Simulation summary

According to r²SCAN+D3(BJ)-ATM, ordered CaAl3.5Ga0.5O7 in P1, no. 1 has a m_e* of 0.43 m_0.

According to r²SCAN+rVV10, RuGe in Pnma has a cell volume per atom of 14.6 Å3/atom.